{"compound": "WSSe", "system": "sheet, +1% biaxial strain in its plane", "method": "PBE", "strain energy Es [meV/atom]": 2.721, "average in-plane stress σ2D (+ tensile, − compressive) [N/m]": 1.530}
{"compound": "Pb₂HfTiO₆", "space_group": "Pmm2, #25", "system": "-2% (001) biaxial strain", "method": "SevenNet-l3i5 (machine-learned potential)", "strain energy Es [meV/atom]": 4.681, "average in-plane stress (σxx + σyy)/2 (tensile > 0) [GPa]": -2.072}
{"compound": "alpha-Ga₂O₃", "space_group": "R3̄c, #167", "system": "uniaxial strain ε = -1.2% along [112̄0]", "method": "GFN1-xTB (tight binding)", "strain energy Es [meV/atom]": 0.526, "uniaxial stress (+ tensile, − compressive) [GPa]": -1.249}
{"compound": "GaAlAsSb", "space_group": "R3m", "system": "+2% biaxial strain in the (0001) plane", "method": "PBE", "strain energy Es [meV/atom]": 7.816, "average in-plane stress (σxx + σyy)/2 (tensile > 0) [GPa]": 2.337}
{"compound": "Pb3ZrTi2O9", "space_group": "Pmm2", "system": "+1% biaxial strain in the (001) plane, other dimensions held", "method": "PBEsol", "strain energy Es [meV/atom]": 2.588, "average in-plane stress (σxx + σyy)/2 (tensile > 0) [GPa]": 3.008}
{"compound": "GeSi₃O₈", "space_group": "Cmmm, #65", "system": "+1.5% (010) biaxial strain", "method": "PBE", "strain energy Es [meV/atom]": 8.583, "average in-plane stress (σxx + σyy)/2 (tensile > 0) [GPa]": 10.50}
{"compound": "Sn3Si5", "space_group": "R3m", "system": "+2% biaxial strain in the (0001) plane", "method": "GFN1-xTB (tight binding)", "strain energy Es [meV/atom]": 7.037, "average in-plane stress (σxx + σyy)/2 (tensile > 0) [GPa]": 2.122}
{"compound": "MnFe₂Co₄Ni₅", "space_group": "Pmm2, #25", "system": "+0.8% (001) biaxial strain", "method": "MEAM (force field)", "strain energy Es [meV/atom]": 1.089, "average in-plane stress (σxx + σyy)/2 (tensile > 0) [GPa]": 1.921}
{"compound": "W₂MoO₉", "space_group": "Cmmm, #65", "system": "strained +1.5% in shear between [100] and [010]", "method": "PBE", "strain energy Es [meV/atom]": 2.614, "shearing stress [GPa]": 3.984}
{"compound": "Li₂TaNbO₆", "space_group": "R3̄, #148", "system": "+3% strain along the [112̄0] axis, no transverse cell relaxation", "method": "PBE", "strain energy Es [meV/atom]": 7.201, "uniaxial stress (+ tensile, − compressive) [GPa]": 7.440}
{"compound": "CdZnS₂", "space_group": "P3m1, #156", "system": "-1.5% (0001) biaxial strain", "method": "LDA", "strain energy Es [meV/atom]": 3.828, "average in-plane stress (σxx + σyy)/2 (tensile > 0) [GPa]": -1.886}
{"compound": "TiPdNi2Si4", "space_group": "Pm", "system": "-3% biaxial strain in the (001) plane", "method": "PET-OMat-S (machine-learned potential)", "strain energy Es [meV/atom]": 12.74, "average in-plane stress (σxx + σyy)/2 (tensile > 0) [GPa]": -4.672}
{"compound": "18R-ZnS", "space_group": "R3m", "system": "+1% biaxial strain in the (0001) plane", "method": "Stillinger-Weber (force field)", "strain energy Es [meV/atom]": 1.154, "average in-plane stress (σxx + σyy)/2 (tensile > 0) [GPa]": 0.921}
{"compound": "Al3NPAs", "space_group": "P3m1", "system": "+2% biaxial strain in the (0001) plane", "method": "MACE-MPA-0 (machine-learned potential)", "strain energy Es [meV/atom]": 6.677, "average in-plane stress (σxx + σyy)/2 (tensile > 0) [GPa]": 2.973}
{"compound": "spinel MnIn₂O₄", "system": "+1.5% (001) biaxial strain", "method": "PET-OMat-S (machine-learned potential)", "strain energy Es [meV/atom]": 2.790, "average in-plane stress (σxx + σyy)/2 (tensile > 0) [GPa]": 2.163}
{"compound": "Ga₂Al₂SbAs₃", "space_group": "Fmm2, #42", "system": "strained +1.8% in shear between [001] and [010]", "method": "GFN1-xTB (tight binding)", "strain energy Es [meV/atom]": 0.709, "shearing stress [GPa]": 0.554}
{"compound": "Al₂PAs", "space_group": "R3m, #160", "system": "uniaxial strain ε = +1.5% along [112̄0]", "method": "SevenNet-l3i5+D3(BJ) (machine-learned potential)", "strain energy Es [meV/atom]": 1.478, "uniaxial stress (+ tensile, − compressive) [GPa]": 1.480}
{"compound": "BaSrHfTiO₆", "space_group": "Pmmm, #47", "system": "-3% strain along the [001] axis, no transverse cell relaxation", "method": "PBE+U", "strain energy Es [meV/atom]": 12.37, "uniaxial stress (+ tensile, − compressive) [GPa]": -9.971}
{"compound": "Zn₈S₂Se₃Te₃", "space_group": "Pm, #6", "system": "(001) biaxial strain, ε∥ = -4.5%, ε⊥ = 0", "method": "Stillinger-Weber (force field)", "strain energy Es [meV/atom]": 79.84, "average in-plane stress (σxx + σyy)/2 (tensile > 0) [GPa]": -13.31}
{"compound": "δ-MoN", "space_group": "P6₃mc, #186", "system": "uniaxial strain ε = +2% along [0001]", "method": "PBE", "remark": "doubtful", "strain energy Es [meV/atom]": 7.193}
{"compound": "Hf₂SnGeO₈", "space_group": "Immm, #71", "system": "+1% (100) biaxial strain", "method": "PET-OMAD-S+D3(BJ) (machine-learned potential)", "strain energy Es [meV/atom]": 2.493, "average in-plane stress (σxx + σyy)/2 (tensile > 0) [GPa]": 3.464}
{"compound": "HgZnTe₂", "space_group": "R3m, #160", "system": "+1% (0001) biaxial strain", "method": "rev-vdW-DF2", "strain energy Es [meV/atom]": 1.691, "average in-plane stress (σxx + σyy)/2 (tensile > 0) [GPa]": 0.715}
{"compound": "orthorhombic GeS", "space_group": "Pnma", "system": "+3% biaxial strain in the (100) plane, other dimensions held", "method": "LDA", "strain energy Es [meV/atom]": 12.93, "average in-plane stress (σxx + σyy)/2 (tensile > 0) [GPa]": 3.318}
{"compound": "Ga₆N₅P", "space_group": "P3m1, #156", "system": "+2% (0001) biaxial strain", "method": "GFN1-xTB (tight binding)", "strain energy Es [meV/atom]": 6.082, "average in-plane stress (σxx + σyy)/2 (tensile > 0) [GPa]": 3.247}
{"compound": "In₂AlAs₂Sb", "space_group": "Imm2, #44", "system": "+2.4% strain along the [001] axis, no transverse cell relaxation", "method": "LDA", "strain energy Es [meV/atom]": 3.434, "uniaxial stress (+ tensile, − compressive) [GPa]": 1.917}
{"compound": "Ni2P", "space_group": "P-62m", "system": "-3.6% uniaxial strain along [0001], other dimensions held", "method": "MACE-MPA-0 (machine-learned potential)", "strain energy Es [meV/atom]": 10.30, "uniaxial stress (+ tensile, − compressive) [GPa]": -8.543}
{"compound": "ScNi₆C₂Te₂", "space_group": "Pm, #6", "system": "-1.2% (100) biaxial strain", "method": "MACE-MPA-0 (machine-learned potential)", "strain energy Es [meV/atom]": 0.907, "average in-plane stress (σxx + σyy)/2 (tensile > 0) [GPa]": -0.691}
{"compound": "Ta₅NbN₆", "space_group": "Cm, #8", "system": "-3% strain along the [010] axis, no transverse cell relaxation", "method": "PBE", "strain energy Es [meV/atom]": 22.57, "uniaxial stress (+ tensile, − compressive) [GPa]": -21.22}
{"compound": "TiIn3O6", "space_group": "R3", "system": "+3.6% uniaxial strain along [11-20], other dimensions held", "method": "SevenNet-l3i5 (machine-learned potential)", "strain energy Es [meV/atom]": 10.87, "uniaxial stress (+ tensile, − compressive) [GPa]": 7.289}
{"compound": "SnSi5C4Ge2", "space_group": "P3m1", "system": "-1.5% uniaxial strain along [1-100]", "method": "PET-OMat-S (machine-learned potential)", "strain energy Es [meV/atom]": 1.534, "uniaxial stress (+ tensile, − compressive) [GPa]": -2.152}
{"compound": "V2WMoS8", "space_group": "Pmm2", "system": "+1.5% biaxial strain in the (010) plane", "method": "LDA", "strain energy Es [meV/atom]": 5.812, "average in-plane stress (σxx + σyy)/2 (tensile > 0) [GPa]": 3.812}
{"compound": "SrLuAl4Ge4", "space_group": "P2/m", "system": "+0.8% biaxial strain in the (001) plane", "method": "PET-MAD-S 1.6 (machine-learned potential)", "strain energy Es [meV/atom]": 1.101, "average in-plane stress (σxx + σyy)/2 (tensile > 0) [GPa]": 1.016}